First-principles data

Ba3TiAl2O9 (P-3m1) / MACE-MPA-0 (machine-learned potential) / isotropic shear modulus μ (Hill approximation) 77.95 GPa / Young's modulus (Voigt–Reuss–Hill average) 199.3 GPa / single-crystal elastic constant C11 259.8 GPa / single-crystal elastic constant C12 99.23 GPa / single-crystal elastic constant C13 90.16 GPa / single-crystal elastic constant C33 272.8 GPa
Zn2BiSbN4 (Pmn2_1) / MACE-MPA-0+D3(BJ) (machine-learned potential) / isotropic shear modulus μ (Hill approximation) 36.53 GPa / Young's modulus (Voigt–Reuss–Hill average) 99.98 GPa / largest normal-mode wavenumber at the simulation cell's Brillouin-zone center 605.0 cm⁻¹ / polycrystalline Poisson's ratio ν (Hill average) 0.368 / longitudinal sound speed in the polycrystalline material 4.888 km/s / polycrystalline shear wave velocity 2.231 km/s
In5Ga3Se6S2 (P3m1) / PET-OMat-S+D3(BJ) (machine-learned potential) / isotropic shear modulus μ (Hill approximation) 15.54 GPa / Young's modulus (Voigt–Reuss–Hill average) 39.71 GPa / single-crystal elastic constant C11 74.06 GPa / single-crystal elastic constant C12 23.81 GPa / single-crystal elastic constant C13 12.75 GPa / single-crystal elastic constant C33 38.75 GPa
Ta2WPt (Ama2) / EAM (force field) / isotropic shear modulus μ (Hill approximation) 77.04 GPa / Young's modulus (Voigt–Reuss–Hill average) 206.7 GPa / largest normal-mode wavenumber at the simulation cell's Brillouin-zone center 238.8 cm⁻¹ / mixing enthalpy with respect to Pm-3n W3Pt and Pm-3n Ta3Pt -14.90 meV atom⁻¹ / polycrystalline Poisson's ratio ν (Hill average) 0.342 / longitudinal sound speed in the polycrystalline material 4.266 km/s
KRb3Na2Ir2Br12 (Cm) / PET-MAD-S 1.6 (machine-learned potential) / isotropic shear modulus μ (Hill approximation) 6.07 GPa / Young's modulus (Voigt–Reuss–Hill average) 15.30 GPa / largest normal-mode wavenumber at the simulation cell's Brillouin-zone center 227.2 cm⁻¹ / mixing enthalpy with respect to P-3m1 Rb2NaIrBr6 and P-3m1 K2NaIrBr6 0.042 meV atom⁻¹ / polycrystalline Poisson's ratio ν (Hill average) 0.259 / longitudinal sound speed in the polycrystalline material 2.096 km/s
NaLiReI6 (P312) / rVV10 (remark: not the ground state) / isotropic shear modulus μ (Hill approximation) 6.01 GPa / Young's modulus (Voigt–Reuss–Hill average) 15.83 GPa / largest normal-mode wavenumber at the simulation cell's Brillouin-zone center 205.9 cm⁻¹ / largest local spin magnetic moment μ_spin 2.185 μB / mixing enthalpy with respect to P-31m Li2ReI6 and P-31m Na2ReI6 3.530 meV atom⁻¹ / polycrystalline Poisson's ratio ν (Hill average) 0.317
LaY5Sn3N2 (Imm2) / SevenNet-0 (machine-learned potential) / isotropic shear modulus μ (Hill approximation) 18.71 GPa / Young's modulus (Voigt–Reuss–Hill average) 51.23 GPa / largest normal-mode wavenumber at the simulation cell's Brillouin-zone center 460.0 cm⁻¹ / mixing enthalpy with respect to I4/mmm La6Sn3N2 and I4/mmm Y6Sn3N2 16.37 meV atom⁻¹ / polycrystalline Poisson's ratio ν (Hill average) 0.369 / longitudinal sound speed in the polycrystalline material 3.995 km/s
3R-WS2 (R3m) / GFN1-xTB (tight binding) (remark: doubtful: it relaxed to a cell whose proportions differ from the given one's by over 8%) / isotropic shear modulus μ (Hill approximation) 38.63 GPa / Young's modulus (Voigt–Reuss–Hill average) 96.01 GPa / single-crystal elastic constant C11 207.1 GPa / single-crystal elastic constant C12 39.95 GPa / single-crystal elastic constant C13 15.36 GPa / single-crystal elastic constant C33 75.89 GPa; vs measured: WS2 (P63/mmc): Young's modulus 302.4 GPa (monolayer)